When Ni substituting for Al at the Σ3 (112)[1-10] symmetric tilt grain boundary in CsCl-type NiAl (1.24 solute atoms per nm²) is calculated with DFT-PBEsol (remark: not checked against measurements), the segregation energy from the same sort of site in bulk NiAl (negative if bound) (most stable site) is -0.43 eV.